[r2SCAN] tetragonal KSrBi (P4/nmm, No. 129): average volume per atom = 46 Å³/atom
[HSE06] tetragonal Ta4Mn (I4/m, No. 87): average volume per atom = 17 Å³/atom
[SOGGA] rhombohedral Hg2Cd3Te5 (R3m, No. 160): average volume per atom = 34 Å³/atom
[SevenNet-l3i5 (machine-learned potential)] orthorhombic Ti4BC (Imma, No. 74), at 8 GPa: average volume per atom = 13 Å³/atom
[r2SCAN+D3(BJ)] triclinic C6H22Br4N2Sn (P-1, No. 2), at 2 GPa: average volume per atom = 10 Å³/atom
[SevenNet-0+D3(BJ) (machine-learned potential)] AgH4C2N3Te2 (P21/c) (remark: doubtful: it relaxed to a cell whose proportions differ from the given one's by over 8%): average volume per atom = 14 Å³/atom
[PBEsol] monoclinic Ga7AlN8 (Cm, No. 8), at 8 GPa: average volume per atom = 11 Å³/atom
[PBEsol] cubic SrNbF6 (Fm-3m, No. 225): average volume per atom = 21 Å³/atom
[r2SCAN+rVV10] triclinic CH8N4O4S (P-1, No. 2), at 1.5 GPa: average volume per atom = 8 Å³/atom
[MACE-MPA-0 (machine-learned potential)] orthorhombic TaNbO4 (Pmn21, No. 31): average volume per atom = 12 Å³/atom
[HSE06] tetragonal Pb3Zn2S5 (I4/mmm, No. 139): average volume per atom = 23 Å³/atom
[PBEsol] ZnPb3S4 (R-3m): average volume per atom = 23 Å³/atom
[PBEsol] La2BiAs (P4/mmm), at 0.5 GPa: average volume per atom = 32 Å³/atom
[PET-MAD-S 1.6 (machine-learned potential)] orthorhombic GaSc2N3 (Cmcm, No. 63), Cmcm order with 44% unlike pairs: average volume per atom = 13 Å³/atom
[r2SCAN+D3(BJ)] trigonal Ga4Al2As3Bi3 (P3m1, No. 156): average volume per atom = 27 Å³/atom
[GAM] orthorhombic KNaNb2Se6 (Cmm2, No. 35) (remark: doubtful: it relaxed to a cell whose proportions differ from the given one's by over 8%): average volume per atom = 29 Å³/atom
[GFN1-xTB (tight binding)] orthorhombic GaAl3SbPAs2 (Imm2, No. 44), Imm2 order with 50% unlike pairs: average volume per atom = 22 Å³/atom
[PBEsol] tetragonal Pb2CdO3 (I4/mmm, No. 139): average volume per atom = 17 Å³/atom
[SevenNet-0 (machine-learned potential)] tetragonal Pb2MgSi2O7 (P-421m, No. 113): average volume per atom = 15 Å³/atom
[PBEsol] LuBr3 (P63/m): average volume per atom = 32 Å³/atom
[PBEsol+D3(BJ)] rhombohedral LaH2Br (R-3m, No. 166): average volume per atom = 17 Å³/atom
[PBEsol] tetragonal W2CoPt9 (P4/mmm, No. 123): average volume per atom = 15 Å³/atom
[PET-OMAD-S (machine-learned potential)] monoclinic Ag6AlGa3 (Cm, No. 8): average volume per atom = 16 Å³/atom
[vdW-DF3-opt1] ZrHfSe2Te2 (P2/m): average volume per atom = 27 Å³/atom